Simulation summary

crystal, space group, theory, lowest ω_opt(Γ) (< 0 if imaginary) [cm-1]
TaCu6Ni2, C2/m, MACE-MPA-0 (machine-learned potential), 79.87
MgIn2GaSn2, "Ibam, #72", PBEsol, 24.18